Crystal, Symmetry, Case, Method, Remark, Result
5-layer stack of WS2 in AbA CaC BcB CaC AcA stacking, -, "bottom-up stacking notation, uppercase anions", r²SCAN+rVV10, not checked against measurements, change in average atomic-site electrostatic potential from layer 4 to layer 5 (numbered from the bottom up) -7.5 mV; interlayer charge transfer (electrons moving from layer 4 up to layer 5) 0.05 ×10¹² cm⁻²
the reaction CHCHCHCCH* → CHCHCH* + CHC* on Si-terminated NiSi2(111), -, -, harmonic transition-state theory on RPBE//rev-vdW-DF2, -, log₁₀ of the forward rate constant kf (s⁻¹) at 200 °C 2.0; log₁₀ of the forward rate constant kf (s⁻¹) at 300 °C 4.0; log₁₀ of the forward rate constant kf (s⁻¹) at 400 °C 5.5; log10 of the reverse reaction rate per site in s⁻¹ at unit coverages and 300 °C 8.4
surface reaction BN(C(CH3)(NCH3))(CH3)(ads) → Me-amd(ads) + B(ads) on Ru(10-11), -, "Me-amd: N,N'-dimethylacetamidinate", optB88-vdW//rev-vdW-DF2, not checked against measurements, reaction energy at infinite separation of the adsorbed species 0.07 eV
anatase-phase TiO2 with 2 Y substituted for Ti and 1 O atom removed in a cell of 16 formula units, -, "lowest-energy configuration found, zero stress, space group P1, axes of the ideal anatase cell with a ≤ b", PBEsol on r²SCAN+rVV10 geometries, not checked against measurements; the anatase cell is probably only metastable, average a-axis dynamical effective charge of oxygen -3.08 e; mean Born effective charge Z*bb of O -2.89 e; mean cc component of the Born effective charge tensor of O -2.70 e
amorphous Al2O3 bearing 7.2 OH groups per square nanometer, -, "N atom (in C10H31N5Ta; bonded to H, 2 C and Ta; donating an H bond to O) of reacted Ta(NMe2)5 (turned into C10H31N5Ta (with H from the slab, on O)), surface concentration Γ = 0.45 nm⁻²", PBEsol ΔSCF on r²SCAN+rVV10 geometries, "not checked against measurements; one small patch, and a learned potential made the glass; the surface is metastable, as it has a lower form; other products may be lower", "core-level N 1s binding-energy shift (relative to N bonded to 2 C and Ta in gaseous Ta(NMe2)5, the mean over its unlike such atoms) 1.52 eV"
amorphous InGaZnO4, -, "In atom (neighbours O at 2.05, 2.07, 2.21 and 2.25 Å; H at 1.84 Å; nearest metal In at 3.08 Å; 1.84 Å from the defect) at an O vacancy holding one H (charge +1; as H on metal; the missing O was bonded to 2 In and 1 Zn; nearest metals In at 2.0 Å, In at 2.2 Å, Zn at 2.6 Å, Ga at 3.4 Å and Ga at 3.6 Å)", r²SCAN ΔSCF, "not checked against measurements; a learned potential made the glass; includes a lasting rearrangement of the glass; without the cell's charged background, about 0.2 eV higher per unit of positive charge", "In 3d chemical shift in binding energy, referenced to the average of all In sites in the defect-free film 0.50 eV"
amorphous SiO2 slab bearing 4.1 OH per square nanometer of surface, -, "band of the O-H stretch of hydrogen-bonded OH bonded to Si (the 3rd highest in wavenumber of 3 such; one mode per cell) at the reacting site before the step O-H* + SiMe3Cl → O-SiMe3* + HCl, cell covering 1.5 square nanometres", rev-vdW-DF2, "not checked against measurements; one small patch, and a learned potential made the glass", IR intensity per cell from the dynamic dipole normal to the surface 31 km/mol
amorphous In-Ga-Zn-O (In:Ga:Zn = 1:2:1), -, "Ga atom (with a share of the trapped electrons; neighbours O at 1.89, 1.94 and 1.95 Å; nearest metal In at 2.81 Å; 1.81 Å from the defect) at an O vacancy holding one H (charge -1; as H on metal; the missing O was bonded to 1 In, 2 Ga and 1 Zn; nearest metals Ga at 1.8 Å, In at 2.0 Å, In at 2.2 Å, Zn at 2.5 Å and In at 3.2 Å)", DFT (r2SCAN), "a learned potential made the glass; the structure isn't a minimum in HSE06; metals trap two of the electrons, and in HSE06 such forms are almost never as stable as charge +1", defect-induced increase in the s-electron population of the atom's sphere 0.13
S at the asymmetric 31° grain boundary (-5 -3 4)/(-3 2 1) in θ-CuAl2, -, "lowest arrangement found, 3.63 solute atoms per nm²", LAK + Landauer transport, the same calculation in r2SCAN missed its lab check on pure metals' clean boundaries; the solute changed the boundary's structure; a lower structure may exist, impurity-induced excess boundary resistance (resistance × area) 0.554 fΩ m²; specific resistance (resistance × area) 1.59 fΩ m²; mean electron reflectance with the (-5 -3 4) grain as the incident side 60.2 %; mean electron reflectance with the (-3 2 1) grain as the incident side 59.0 %; Landauer conductance per unit cross-sectional area 0.3753 ×10¹⁵ S/m²
monoclinic hafnium oxide, -, "point defect Ag_Hf, atoms exchanged with reservoirs of the pure elements", hybrid DFT (HSE06), a hybrid suits this metal reservoir poorly; not checked against measurements, "midgap formation energy 11.41 eV; energetically most favorable charge state, Fermi level halfway between VBM and CBM -2 e; E_f(q = +1, EF = E_VBM) 13.54 eV; E_f(q = 0, EF = E_VBM) 14.18 eV; E_f(q = -1, EF = E_VBM) 15.01 eV; E_f(q = -2, EF = E_VBM) 17.09 eV"
cubic copper, Fm-3m, "H atom adsorption on the (111) surface, H in an fcc hollow at the {100}-microfaceted (A) step of unreconstructed (557), coordinated to 1 step-edge Cu and 2 terrace Cu, terrace width 12.4 Å, H spacing 7.6 Å along the step", r²SCAN+rVV10 on rescaled PBEsol geometries, not checked against measurements, E − E(most stable terrace site) -0.01 eV
oxidative attack of aqueous HO2⁻ on the Si–H bond of SiH2F-H, -, "with 3 extra water molecules treated explicitly, 1 mol L⁻¹ etchant, oxidation via a multistep mechanism", ωB97M-V/SMD//B3LYP-D4, "this method missed its lab check; probably too high, as this functional overestimates saddles with a long O-O bond", gas-phase electronic term ΔE‡_gas of the Gibbs energy of activation at 25 °C 58.8 kJ mol⁻¹; implicit solvation term in ΔG‡ (25 °C) 22.4 kJ mol⁻¹; ΔZPE‡ at 25 °C -8.8 kJ mol⁻¹; thermal enthalpy contribution to the Gibbs free energy of activation at 25 °C -0.3 kJ mol⁻¹; entropic contribution (−TΔS‡) to the Gibbs free energy of activation at 25 °C 0.8 kJ mol⁻¹